DFT results

* cubic tin disulfide (Fd3̄m, #227), shear strain of +5.4% between the [001] and [110] directions: HSE06 computed smallest direct gap 1.965 eV [measured: unstrained SnS2 (CdI2 type, P-3m1): smallest direct gap 2.88 eV (single crystal, forbidden direct transitions, optical absorption)]
* Ba2Cu3AgO4 (C2/m), +1% uniaxial strain along [010]: PBEsol (remark: without LO-TO splitting) top optical phonon 625 cm⁻¹